DFT results

Calculations on the point defect Ag_i in quartz (SiO2) (P3221) (charge +2, spin 1/2, about C2 symmetry, nucleus: O with 2 Si at 1.64 to 1.66 Å and 1 Ag at 2.41 Å, 2.41 Å from the atom with the most spin, mean of 2 alike) with HSE06 yield an oxygen-17 hyperfine interaction tensor eigenvalue closest to zero of -9.34 MHz, an intermediate-magnitude principal value of the ¹⁷O hyperfine tensor of -9.39 MHz, a ¹⁷O HFC principal value Aii (greatest in magnitude) of -39.2 MHz and a core-polarisation term of the isotropic ¹⁷O HFCC of 7.85 MHz. With HSE06, we obtain for the point defect Cu_Hf in baddeleyite-type HfO2 (charge 0, spin 1/2, about C1 symmetry, nucleus: O with 2 Hf at 2.06 to 2.09 Å and 1 O at 2.35 Å, with the most spin) (remark: a lower, rearranged state exists) an oxygen-17 hyperfine interaction tensor eigenvalue closest to zero of 72.1 MHz, an intermediate-magnitude principal value of the ¹⁷O hyperfine tensor of 74.5 MHz, a ¹⁷O HFC principal value Aii (greatest in magnitude) of -284 MHz and a core-polarisation term of the isotropic ¹⁷O HFCC of 102 MHz.